Simulation summary

Calculations on SnAu2Mn [Fm-3m, no. 225] (+1.5% strain applied along the [111] axis) with LDA yield an electronic density of states near the Fermi level (within about 0.2 eV) of 0.349 states/eV per atom, a mean magnitude of the group velocity on the Fermi surface of 6.998 10⁵ m/s, a spin polarization ratio near the Fermi energy of -31.93 %, a largest on-site spin moment of 3.669 Bohr magnetons, a MAE (positive for easy axis) of 0.034 meV atom⁻¹ and a MAE density (easy axis if positive) of 0.315 MJ/m³.
With optB88-vdW, we obtain for ZnCu2Rh2 [R-3m, no. 166] an electronic density of states near the Fermi level (within about 0.2 eV) of 0.812 states/eV per atom.
Calculations on CsTlRuCl6 [F-43m] with r2SCAN yield an electronic density of states near the Fermi level (within about 0.2 eV) of 0.746 states/eV per atom, a spin polarization ratio near the Fermi energy of -100 % and a largest on-site spin moment of 1.467 Bohr magnetons.
With HSE06+D3(BJ), we obtain for S [I4/mmm] (at 1 GPa) an electronic density of states near the Fermi level (within about 0.2 eV) of 0.239 states/eV per atom and a mean magnitude of the group velocity on the Fermi surface of 11.69 10⁵ m/s.
Calculations on GaVSe2 [R-3m, no. 166] with HSE06 yield an electronic density of states near the Fermi level (within about 0.2 eV) of 0.320 states/eV per atom and a mean magnitude of the group velocity on the Fermi surface of 7.333 10⁵ m/s.
Calculations on Pd5Ag2As [I4/mmm] with SCAN+rVV10 yield an electronic density of states near the Fermi level (within about 0.2 eV) of 0.484 states/eV per atom.
With PBEsol, we obtain for ordered Ta0.5Nb0.5W0.5Mo0.5 [F-43m, no. 216] (+2.25% strain applied along the [001] axis) an electronic density of states near the Fermi level (within about 0.2 eV) of 0.614 states/eV per atom, a mean magnitude of the group velocity on the Fermi surface of 7.675 10⁵ m/s, an elastic strain energy of 6.146 meV atom⁻¹ and an axial stress under uniaxial loading (tensile positive) of 5.765 GPa.
Calculations on SnNi4Sb [P4mm, no. 99] ([001]–[110] shear strain: +3%) with PBEsol yield an electronic density of states near the Fermi level (within about 0.2 eV) of 0.680 states/eV per atom, an elastic strain energy of 1.867 meV atom⁻¹ and a shear stress component of 1.393 GPa.
Calculations on SnNi6Sr2 [C2/m, no. 12] (+1% strain applied along the [100] axis) with MGGAC yield an electronic density of states near the Fermi level (within about 0.2 eV) of 0.813 states/eV per atom.
Calculations on NiV2 [I4/mcm, no. 140] with PBEsol yield an electronic density of states near the Fermi level (within about 0.2 eV) of 1.150 states/eV per atom.
Calculations on InCuCo [I4mm, no. 107] (4 GPa) with WC yield an electronic density of states near the Fermi level (within about 0.2 eV) of 0.694 states/eV per atom and a mean magnitude of the group velocity on the Fermi surface of 2.825 10⁵ m/s.
Calculations on Ni4ZrMg [F-43m, no. 216] with r2SCAN yield an electronic density of states near the Fermi level (within about 0.2 eV) of 0.578 states/eV per atom, a G_VRH of 77.30 GPa, an isotropic Young's modulus in the Voigt–Reuss–Hill (VRH) scheme of 200.8 GPa, a stiffness matrix element C11 of 243.8 GPa, a stiffness matrix element C12 of 127.6 GPa and a stiffness matrix element C44 of 93.58 GPa.
Calculations on CuThPO [P4/nmm, no. 129] with r²SCAN+SOC yield an electronic density of states near the Fermi level (within about 0.2 eV) of 0.034 states/eV per atom.
Calculations on Cd4HfSc3 [P4/mmm, no. 123] (keeping the Sc3HfZn4 lattice) with vdW-DF yield an electronic density of states near the Fermi level (within about 0.2 eV) of 1.102 states/eV per atom.
With r2SCAN, we obtain for Cu2SiSe4 [I-42m, no. 121] (under biaxial strain of +0.8% in the (110) plane) an electronic density of states near the Fermi level (within about 0.2 eV) of 0.811 states/eV per atom, an elastic strain energy of 0.441 meV atom⁻¹ and a mean in-plane stress σ∥ (positive = tensile) of 0.535 GPa.
Calculations on Al2In3N4Sb [R3m, no. 160] (4.5 GPa) with LDA yield an electronic density of states near the Fermi level (within about 0.2 eV) of 0.170 states/eV per atom.
With SCAN+rVV10, we obtain for Nb3V3Fe2 [Fmmm] (Fmmm order with 75% unlike pairs) an electronic density of states near the Fermi level (within about 0.2 eV) of 0.589 states/eV per atom.
With rev-vdW-DF2, we obtain for Sb4O3 [R-3m, no. 166] an electronic density of states near the Fermi level (within about 0.2 eV) of 0.222 states/eV per atom.
Calculations on CuPtBa2 [R3m, no. 160] with LDA yield an electronic density of states near the Fermi level (within about 0.2 eV) of 0.943 states/eV per atom and a mean magnitude of the group velocity on the Fermi surface of 2.903 10⁵ m/s.
Calculations on MoTiSiC3 [P3m1] with LAK yield an electronic density of states near the Fermi level (within about 0.2 eV) of 0.403 states/eV per atom.
Calculations on Sn3Pt2 [P2_1/m, no. 11] (under biaxial strain of +3% in the (010) plane) with HSE06 yield an electronic density of states near the Fermi level (within about 0.2 eV) of 0.275 states/eV per atom.
Calculations on Al2Co3W [P4/mmm, no. 123] with MS2 yield an electronic density of states near the Fermi level (within about 0.2 eV) of 0.317 states/eV per atom.
Calculations on CuNiLa2Ge2 [P-6m2, no. 187] with TM (remark: doubtful: the average over energy may be far from the value at the Fermi level itself, and can even change the other way) yield an electronic density of states near the Fermi level (within about 0.2 eV) of 0.639 states/eV per atom.
With OFR2, we obtain for Zn3PdBa [Pm-3m, no. 221] (2 GPa) an electronic density of states near the Fermi level (within about 0.2 eV) of 0.497 states/eV per atom.
With rev-vdW-DF2, we obtain for 2H-NbS2 [P63/mmc] an electronic density of states near the Fermi level (within about 0.2 eV) of 0.902 states/eV per atom.
With HSE06, we obtain for Mo2Al3 [I4/mmm] an electronic density of states near the Fermi level (within about 0.2 eV) of 0.306 states/eV per atom.
With PBEsol, we obtain for PtPdSi2 [P21/m] (-3% biaxial strain in the (100) plane, other dimensions held) an electronic density of states near the Fermi level (within about 0.2 eV) of 0.234 states/eV per atom, an elastic strain energy of 38.50 meV atom⁻¹ and a mean in-plane stress σ∥ (positive = tensile) of -15.02 GPa.
Calculations on Cr2LaSi2 [I4/mmm, no. 139] (-0.8% strain applied along the [110] axis) with PBEsol yield an electronic density of states near the Fermi level (within about 0.2 eV) of 0.491 states/eV per atom, a largest on-site spin moment of 2.184 Bohr magnetons, an elastic strain energy of 0.570 meV atom⁻¹ and an axial stress under uniaxial loading (tensile positive) of -1.327 GPa.
With LDA, we obtain for MoP [P-6m2] (+2% biaxial strain in the (11-20) plane) an electronic density of states near the Fermi level (within about 0.2 eV) of 0.418 states/eV per atom and a mean magnitude of the group velocity on the Fermi surface of 5.906 10⁵ m/s.
With AM05, we obtain for ZnIrY2 [P4/mmm, no. 123] an electronic density of states near the Fermi level (within about 0.2 eV) of 0.623 states/eV per atom.
Calculations on PtLa [P6_3/mmc, no. 194] with r²SCAN+rVV10 yield an electronic density of states near the Fermi level (within about 0.2 eV) of 0.537 states/eV per atom and a mean magnitude of the group velocity on the Fermi surface of 5.664 10⁵ m/s.
With SCAN, we obtain for Mo2La2C3 [C2/m, no. 12] an electronic density of states near the Fermi level (within about 0.2 eV) of 0.335 states/eV per atom.